- Pt2Ni (I4/mmm), (100) surface, 6.8 Å film: DFT-PBEsol work function 5.05 eV